Simulation summary

r2SCAN+rVV10 with HSE06 band edges run on palladium diselenide monolayer contacted by titanium disulfide (remark: this method failed a lab check: a barrier's change between two contacts, against spectra) finished: Φ_Bn = 1.76 eV, Φ_Bp = 0.484 eV
r2SCAN+rVV10 with HSE06 band edges run on Nb₂B₃(010) on magnesium chloride (0001) (remark: this method failed a lab check: a barrier's change between two metals on one substrate) finished: Φ_Bn = 0.301 eV, Φ_Bp = 6.70 eV
r2SCAN+rVV10 with HSE06 band edges run on cobalt monosilicide (100) on magnesium oxide (100) (remark: this method failed a lab check: a barrier's change between two metals on one substrate) finished: Φ_Bn = 3.31 eV, Φ_Bp = 3.38 eV
r2SCAN+rVV10 with HSE06 band edges run on titanium(101̄1) on beryllium telluride (110) (remark: this method failed a lab check: a barrier's change between two metals on one substrate) finished: Φ_Bn = 1.13 eV, Φ_Bp = 1.26 eV